Computed values

r2SCAN run on monoclinic Ir2 Y2 Zn3 [No. 12] finished: N_4d(EF) of Y in states/(eV·Y atom) = 0.62, N_5d(EF) of Ir in states/(eV·Ir atom) = 0.37, N_3d(EF) of Zn in states/(eV·Zn atom) = 0.012
r2SCAN run on monoclinic Ca3 Pd4 Si2 [No. 12] finished: N_3d(EF) of Ca in states/(eV·Ca atom) = 0.29, N_4d(EF) of Pd in states/(eV·Pd atom) = 0.22, N_3p(EF) of Si in states/(eV·Si atom) = 0.70
r2SCAN run on orthorhombic Hf4 O1 [No. 43] finished: N_5d(EF) of Hf in states/(eV·Hf atom) = 0.46, N_2p(EF) of O in states/(eV·O atom) = 0.024
r2SCAN run on monoclinic Al3 Sc1 Si2 Y1 [No. 8] finished: N_4d(EF) of Y in states/(eV·Y atom) = 0.45, N_3d(EF) of Sc in states/(eV·Sc atom) = 0.53, N_3p(EF) of Al in states/(eV·Al atom) = 0.16, N_3p(EF) of Si in states/(eV·Si atom) = 0.15